Computed values

At the r2SCAN+rVV10 level, InSiSe3 (space group P-31m) shows a bulk elastic modulus of 33 GPa.
At the r2SCAN+U level, La2MgZrO6 (space group P21/c) shows a bulk elastic modulus of 148 GPa.
At the r2SCAN+U level, CsTlNiF6 (space group Imma) shows a bulk elastic modulus of 41 GPa.
According to DFT (r2SCAN), Zr8Sn (space group I4/mmm) has a bulk elastic modulus of 98 GPa.